First-principles data

Task: estimate the the study of a defect (r2SCAN+rVV10, against HSE06's band edges) result for an interstitial S atom in B₂C₁₈O₄F₁₂ in No. 14.
Answer: defect's formation energy in mid-gap, under the growth that favours it 0.78 eV and interstitial's formation energy in mid-gap, from its element 0.78 eV